With r2SCAN+rVV10, we obtain for the (100) surface of BaCaPt (space group P4/nmm) (9.4 Å film) an E_surf of 0.54 J/m2.

Calculations on a (001)-oriented V2RhPd2 surface (space group I4/mmm, no. 139) (t_film = 9.4 Å) with vdW-DF3-opt1 yield a density of states within about 0.2 eV of the Fermi energy of 0.747 states/eV per atom.

With rVV10, we obtain for F_i× in TiMoS2Se2 (space group P3m1, no. 156) (pure-element reservoirs, 24-atom supercell) (remark: doubtful: the cell, or its vacuum, may be too small for this result) a ΔE_f of -2.63 eV.

With TM, we obtain for a (100)-oriented RuAl3 surface (space group P4_2/mnm, no. 136) (t_film = 9.7 Å) a workfunction of 4.10 eV.

Calculations on CrW5Pt2 (space group P-4m2, no. 115) with SevenNet-0 (machine-learned potential) yield a Hill-averaged shear modulus G_H of 58.66 GPa, a VRH Young's modulus of 165.5 GPa, a maximum zone-centre vibrational frequency of the computational cell of 236.2 1/cm, a mixing energy relative to Cr3Pt and W3Pt in the Pm-3n structure of -1.318 meV/atom, a Voigt-Reuss-Hill Poisson ratio ν_VRH of 0.411 and a longitudinal wave velocity of the polycrystalline aggregate of 4.628 km s⁻¹.

With r2SCAN, we obtain for a (100)-oriented Hf2Ti2BiSb surface (space group I4mm, no. 107) (t_film = 5.9 Å) (remark: doubtful: the cells may differ in a second way, such as a distortion that only some of them made, so their differences needn't come from the stated change) an E_surf of 1.60 J/m2.

With PET-MAD-S 1.6 (machine-learned potential), we obtain for W_Ti in Ti4O5 (space group I4/m, no. 87) (1 out of 16) an energy of substitution of 4.13 eV.

With PBEsol, we obtain for Pd4Cd2Ag3 (space group Immm) a calculated electronic band gap of 0.00 eV.

Calculations on a (110)-oriented Y2NiF8 surface (space group C2/m, no. 12) (t_film = 16.5 Å) with HSE06 yield an average nearest-neighbor distance of 2.049 Å, a film thickness measured between the outermost atomic centers of 16.32 Å and a shortest interatomic distance of 1.913 Å.

With HSE06, we obtain for Au_Ge in 2H-germanium (1 out of 48) an energy of substitution of 1.60 eV.

Calculations on TaRuRh2 (space group Cmcm, no. 63) with HSE06 yield a calculated electronic band gap of 0.00 eV.

With r2SCAN+rVV10, we obtain for a (110)-oriented Fe2CoNi4 surface (space group I4/mmm, no. 139) (t_film = 8.7 Å) (remark: doubtful: it includes the strain energy of another functional's geometry) an E_surf of 2.78 J/m2.

With HSE06, we obtain for Ca2MgPAs (space group Cmc2_1, no. 36) a hole conductivity effective mass (directional harmonic mean) of 0.440 m_0.

With LDA, we obtain for Sn_In in HgIn2PbCl4 (space group C2/m, no. 12) (1 out of 6) a calculated largest E_g near the Fermi energy of 0.658 eV and a calculated HOMO-LUMO energy gap ΔE_HL of 0.000 eV.

Calculations on W2Cr (space group I4/mmm, no. 139) with PBEsol yield a V/N of 14.3 A^3/atom.

With r2SCAN, we obtain for V_Pd× (next to 1 Au, 8 Pd and 3 Sn) in Pd8AuSn2 (space group Immm, no. 71) (33-atom supercell) a density of states within about 0.4 eV of the Fermi energy of 0.399 states/eV per atom.